DFT results

Calculations on orthorhombic In₃BP₂As₂ in Amm2 with DFT-LDA (remark: doubtful: it includes the strain energy of another functional's geometry) yield a formation energy of 0.06 eV per atom. With vdW-DF2, we obtain for tetragonal MoCs₂Br₅ in P4/mmm (remark: not the ground state) a formation energy of -1.50 eV per atom. With DFT (r2SCAN), we obtain for triclinic ordered In₀.₅GaAl₀.₅O₃ in P1 a formation energy of -2.26 eV per atom. With vdW-DF3-opt1, we obtain for rhombohedral AlKSbH in R3m a formation energy of -0.40 eV per atom. With hybrid DFT (HSE06), we obtain for tetragonal Pd₅YSb in P4/mmm a formation energy of -0.91 eV per atom. Calculations on tetragonal AgScSr₂F₈ in I4/mmm with PET-MAD-S 1.6+D3(BJ) (machine-learned potential) yield a formation energy of -3.75 eV per atom. Calculations on orthorhombic Cu₃Pt₂Y in Imm2 with r2SCAN+SOC yield a formation energy of -0.58 eV per atom. Calculations on triclinic CaC₂N₂SeS in P1̄ with r2SCAN+SOC (remark: doubtful: it relaxed to a cell whose proportions differ from the given one's by over 8%) yield a formation energy of -0.48 eV per atom. Calculations on Ca2MnI6 in P-31m with DFT-LDA (remark: doubtful: it includes the strain energy of another functional's geometry) yield a formation energy of -1.46 eV per atom. With BLYP, we obtain for orthorhombic BiIn₆Ba₂Sb in Amm2 (remark: doubtful: it includes the strain energy of another functional's geometry) a formation energy of -0.32 eV per atom. With DFT (r2SCAN), we obtain for CsKSe in R-3m a formation energy of -1.28 eV per atom. With vdW-DF-cx, we obtain for Zn2GeS4 in I-42m (remark: doubtful: it includes the strain energy of another functional's geometry) a formation energy of -0.69 eV per atom.